Computed values

Formula & Space group & Theory & Remark & Excess enthalpy over a mechanical mixture of P3m1 ScSnGeSbSe5 and P3m1 ScSnGeSbS5 [meV atom⁻¹] \\
\hline
ScSnGeSbSeS4 & P3m1 & DFT (LDA) & doubtful: it includes the strain energy of another functional's geometry & 26.88 \\